Computed values

Crystal, Space group, System, Method, Remark, Result
tantalum heminitride (Ta2N), P-31m, "dissolved Co, rich limits set by the pure elements or spontaneous vacancies, ignoring other compounds", RPBE on r2SCAN geometries, the same calculation in r2SCAN missed its lab check; this route is in doubt, "Ta-rich equilibrium activation enthalpy of diffusion via V_Ta, with its most stable site as the zero of energy 4.85 eV; N-rich equilibrium activation enthalpy of diffusion via V_Ta, with its most stable site as the zero of energy 3.68 eV"
TaC, Fm-3m, "dissolved Ag, rich limits set by the pure elements or spontaneous vacancies, ignoring other compounds", RPBE on r2SCAN geometries, the same calculation in r2SCAN missed its lab check, "Ta-rich equilibrium activation enthalpy of diffusion via V_Ta, with its most stable site as the zero of energy 6.89 eV; Ta-rich equilibrium activation enthalpy of diffusion via V_C, with its most stable site as the zero of energy 3.78 eV; C-rich equilibrium activation enthalpy of diffusion via V_Ta, with its most stable site as the zero of energy 6.47 eV; C-rich equilibrium activation enthalpy of diffusion via V_C, with its most stable site as the zero of energy 5.03 eV"